First-principles data

H⁻ production by DEA to gas-phase AlH(NH2)2 with Al(NH2)2 as the neutral fragment was studied in CCSD(T)//ωB97X-D3(BJ) (remark: not checked against measurements), where its 0 K thermochemical threshold energy equals 3.01 eV.
the gas-phase dissociative ionization e⁻ + RuCp(allyl) → Ru(allyl)⁺ + Cp + 2 e⁻ was studied in ωB97M-V//ωB97X-D3(BJ) (remark: not checked against measurements), where its 0 K thermochemical threshold energy equals 10.83 eV.
Within r2SCAN-D4//ωB97X-D3(BJ), the gas-phase ion-pair formation e⁻ + Ti(OiPr)2 → Ti(OiPr)⁺ + OiPr⁻ + e⁻ (remark: not checked against measurements) is found to have a 0 K thermochemical threshold energy of 9.12 eV.
P⁺ production in the gas phase through e⁻ + PBr → P⁺ + Br + 2e⁻ was studied in CCSD(T)//ωB97X-D3(BJ) (remark: not checked against measurements), where its 0 K thermochemical threshold energy equals 13.09 eV.
Within ωB97M-V//ωB97X-D3(BJ), the gas-phase dissociative electron attachment e⁻ + PHMe → PMe + H⁻ (remark: not checked against measurements) is found to have a 0 K thermochemical threshold energy of 2.47 eV.
the gas-phase dissociative electron attachment e⁻ + MgCl(SH) → MgCl⁻ + SH was studied in ωB97M-V//ωB97X-D3(BJ) (remark: not checked against measurements), where its 0 K thermochemical threshold energy equals 1.98 eV.
the gas-phase dissociative ionization e⁻ + SnCl4(NMe3) → SnCl3(NMe3) + Cl⁺ + 2 e⁻ was studied in PBE0-D3(BJ)//ωB97X-D3(BJ) (remark: not checked against measurements), where its 0 K thermochemical threshold energy equals 16.23 eV.
electron-impact ion-pair formation from gas-phase PtI2 giving PtI⁺ and I⁻ was studied in PBE0-D3(BJ)//ωB97X-D3(BJ) (remark: not checked against measurements), where its 0 K thermochemical threshold energy equals 8.45 eV.
the gas-phase dissociative ionization e⁻ + In(EtCp)Me2 → In(EtCp)Me⁺ + CH3 + 2 e⁻ was studied in ωB97M-V//ωB97X-D3(BJ) (remark: not checked against measurements), where its 0 K thermochemical threshold energy equals 8.19 eV.
Within PBE0-D3(BJ)//ωB97X-D3(BJ), MoCl⁻ formation through loss of neutral NH2 in DEA to gaseous MoCl(NH2) (remark: not checked against measurements; a ground state's spin is unsure) is found to have a 0 K thermochemical threshold energy of 2.17 eV.
the gas-phase dissociative ionization e⁻ + V(NMe2)4 → V(NMe2)3⁺ + NMe2 + 2 e⁻ was studied in PBE0-D3(BJ)//ωB97X-D3(BJ) (remark: not checked against measurements), where its 0 K thermochemical threshold energy equals 8.77 eV.
Within B2GP-PLYP-D3(BJ)//ωB97X-D3(BJ), e + NbF5 → F + NbF4+ + 2e (dissociative ionization, gas phase) (remark: not checked against measurements) is found to have a 0 K thermochemical threshold energy of 13.47 eV.
e + CHCl → Cl + CH+ + 2e (dissociative ionization, gas phase) was studied in ωB97M-V//ωB97X-D3(BJ) (remark: a ground state's spin is unsure), where its 0 K thermochemical threshold energy equals 14.77 eV.
Within ωB97M-V//ωB97X-D3(BJ), the gas-phase ion-pair formation e⁻ + SnCl(NMe2)2 → SnCl(NMe2)⁺ + NMe2⁻ + e⁻ (remark: not checked against measurements; a structure keeps a stray imaginary mode) is found to have a 0 K thermochemical threshold energy of 8.03 eV.
F⁻ production by DEA to gas-phase C2F5CH2OH with CF3CFCH2OH as the neutral fragment (parent molecule: 2,2,3,3,3-pentafluoro-1-propanol) was studied in B2GP-PLYP-D3(BJ)//ωB97X-D3(BJ) (remark: not checked against measurements), where its 0 K thermochemical threshold energy equals 1.59 eV.
Within CCSD(T)//ωB97X-D3(BJ), ion-pair dissociation of gaseous MgH into Mg⁺ and H⁻ by electron impact (remark: not checked against measurements) is found to have a 0 K thermochemical threshold energy of 8.16 eV.
Within ωB97M-V//ωB97X-D3(BJ), the gas-phase dissociative ionization e⁻ + Mo(CO)3(PMe3) → Mo(CO)2(PMe3) + CO⁺ + 2 e⁻ (remark: not checked against measurements) is found to have a 0 K thermochemical threshold energy of 16.00 eV.
dissociative electron attachment to gas-phase Nb(O)H2 yielding NbH2⁻ + O was studied in r2SCAN-D4//ωB97X-D3(BJ) (remark: not checked against measurements), where its 0 K thermochemical threshold energy equals 6.72 eV.
Within B2GP-PLYP-D3(BJ)//ωB97X-D3(BJ), e + ZnH(NiPr2) → H + Zn(NiPr2)+ + 2e (dissociative ionization, gas phase) (remark: not checked against measurements; a ground state's spin is unsure) is found to have a 0 K thermochemical threshold energy of 10.37 eV.
Within ωB97M-V//ωB97X-D3(BJ), the gas-phase dissociative electron attachment e⁻ + AlH(SMe) → Al(SMe) + H⁻ (remark: not checked against measurements) is found to have a 0 K thermochemical threshold energy of 0.89 eV.
Within B2GP-PLYP-D3(BJ)//ωB97X-D3(BJ), the gas-phase dissociative ionization e⁻ + LaCl3(NCMe) → LaCl2(NCMe) + Cl⁺ + 2 e⁻ (NCMe: acetonitrile) (remark: not checked against measurements) is found to have a 0 K thermochemical threshold energy of 18.06 eV.
the gas-phase ion-pair formation e⁻ + NHEt → CH2=NH⁺ + CH3⁻ + e⁻ (parent molecule: ethylaminyl radical) was studied in CCSD(T)//ωB97X-D3(BJ) (remark: not checked against measurements), where its 0 K thermochemical threshold energy equals 10.67 eV.
Within PBE0-D3(BJ)//ωB97X-D3(BJ), dissociative attachment of a free electron to an isolated SnI molecule producing Sn and I⁻ (remark: not checked against measurements; an atom's spin-orbit lowering may be too small) is found to have a 0 K thermochemical threshold energy of -0.13 eV.
Within ωB97M-V//ωB97X-D3(BJ), dissociative electron attachment to gas-phase PF2Cl yielding PF2⁻ + Cl (remark: not checked against measurements) is found to have a 0 K thermochemical threshold energy of 2.98 eV.
Within B2GP-PLYP-D3(BJ)//ωB97X-D3(BJ), e + InBr2I → Br + InBrI+ + 2e (dissociative ionization, gas phase) (remark: not checked against measurements) is found to have a 0 K thermochemical threshold energy of 10.65 eV.
the gas-phase dissociative electron attachment e⁻ + AlH(NCO) → AlH + NCO⁻ was studied in PBE0-D3(BJ)//ωB97X-D3(BJ) (remark: not checked against measurements), where its 0 K thermochemical threshold energy equals 0.50 eV.
electron-impact ion-pair formation from gas-phase CrOCl giving CrO⁺ and Cl⁻ was studied in CCSD(T)//ωB97X-D3(BJ) (remark: not checked against measurements; some of this molecule's thresholds have a large triples correction; spin-contaminated), where its 0 K thermochemical threshold energy equals 9.09 eV.
Within r2SCAN-D4//ωB97X-D3(BJ), the gas-phase dissociative ionization e⁻ + RhCp(CO)(NMe3) → Rh(CO)(NMe3)⁺ + Cp + 2 e⁻ (remark: not checked against measurements; a ground state's spin is unsure) is found to have a 0 K thermochemical threshold energy of 9.67 eV.
the gas-phase dissociative electron attachment e⁻ + Ga(NH2)2 → Ga(NH2) + NH2⁻ was studied in B2GP-PLYP-D3(BJ)//ωB97X-D3(BJ) (remark: not checked against measurements), where its 0 K thermochemical threshold energy equals 0.99 eV.
dissociative electron attachment to gas-phase RuH4 yielding RuH3⁻ + H was studied in B2GP-PLYP-D3(BJ)//ωB97X-D3(BJ) (remark: not checked against measurements; a ground state's spin is unsure), where its 0 K thermochemical threshold energy equals 1.94 eV.
Within r2SCAN-D4//ωB97X-D3(BJ), the gas-phase dissociative ionization e⁻ + Zn(EtCp) → Zn + EtCp⁺ + 2 e⁻ (remark: not checked against measurements; a ground state's spin is unsure) is found to have a 0 K thermochemical threshold energy of 8.42 eV.
the polar dissociation of an isolated TeCl(SH) molecule to TeCl⁺ and SH⁻ by electron impact was studied in ωB97M-V//ωB97X-D3(BJ) (remark: not checked against measurements), where its 0 K thermochemical threshold energy equals 8.81 eV.